- amorphous InGaZnO4 generated with a cooling rate of 270 K/ps, O atom (bonded to 3 In and 1 Ga; 3.85 Å from the defect) at an O vacancy holding two H (charge +2; as one H on metal and a hydroxyl; the missing O was bonded to 1 In, 1 Ga and 2 Zn; nearest metals Ga at 1.8 Å, In at 2.1 Å, Zn at 2.4 Å, Zn at 2.5 Å and In at 3.5 Å): LAK on r2SCAN geometries (remark: such values missed their lab check; a learned potential made the glass) quadrupole coupling C_Q of ¹⁷O -2.37 MHz